Simulation summary

Q: What does DFT-r2SCAN give for rhombohedral Nd$_{3}$Pt$_{2}$Al$_{7}$ (space group R-3m)?
A: The atomic volume is 19.8 Å³ per atom.

Task: estimate the r2SCAN+rVV10 with HSE06 band edges result for the PtIn$_{2}$(111)/hexagonal Si$_{3}$N$_{4}$(10-10) interface, fit 2 (remark: this method failed a lab check: a barrier's change between two metals on one substrate).
Answer: electron barrier height 4.11 eV and hole barrier height 1.68 eV

Q: What does r2SCAN+rVV10 give for Ir(001) on a ZrSiO$_{4}$(101) substrate (remark: this method failed a lab check: a work of adhesion's change between two substrates)?
A: The interfacial work of separation is 1.83 J/m2, the metal–substrate work of adhesion W$_{a}$ (not exceeding 2σ_metal) is 1.83 J/m2 and the contact angle is 119 deg.

Task: estimate the r2SCAN+rVV10 with HSE06 band edges result for single-layer antimonene contacted by HfTe$_{2}$ (remark: this method failed a lab check: a barrier's change between two contacts, against spectra).
Answer: electron barrier height 1.40 eV and hole barrier height 0.0681 eV

Task: estimate the r2SCAN+rVV10 result for the V$_{2}$O$_{5}$(001)/MgCl$_{2}$(0001) interface.
Answer: interfacial work of separation 0.151 J/m2, minimum atom–atom distance between film and substrate 3.13 Å and interfacial dipole shift 0.0138 eV

Task: estimate the DFT-r2SCAN result for Ca2HfGeO6 (space group R3).
Answer: atomic volume 12.5 Å³ per atom

Task: estimate the r2SCAN+rVV10 result for the Pd$_{3}$S(001)/BaZrO$_{3}$(110) interface (remark: this method failed a lab check: work of separation).
Answer: interfacial work of separation 1.11 J/m2

Q: What does r2SCAN+rVV10 give for the TaSb$_{2}$(001)/BaSnO$_{3}$(110) interface (remark: this method failed a lab check: work of separation)?
A: The interfacial work of separation is 3.14 J/m2.

Task: estimate the r2SCAN with HSE06 band edges result for an Y$_{3}$Ge$_{5}$/Ge(110) Schottky contact.
Answer: electron barrier height 0.693 eV and hole barrier height -0.0399 eV

Task: estimate the r2SCAN+rVV10 with HSE06 band edges result for the RuO$_{2}$(100)/BaZrO$_{3}$(100) interface, fit 3 (remark: this method failed a lab check: a barrier's change between two metals on one substrate).
Answer: electron barrier height 3.12 eV and hole barrier height 1.56 eV

Q: What does HSE06 with r2SCAN's spin-orbit shift give for a bilayer with BiTeCl on top of SiH (remark: unreliable, as it has next to no gap)?
A: The calculated bandgap of the bottom layer is 2.91 eV and the calculated bandgap of the top layer is 1.54 eV.

Task: estimate the DFT-r2SCAN result for orthorhombic TiTa$_{3}$ (space group Immm) (remark: the magnetic order is undecided).
Answer: total magnetic moment per atom 0.00 Bohr magnetons per atom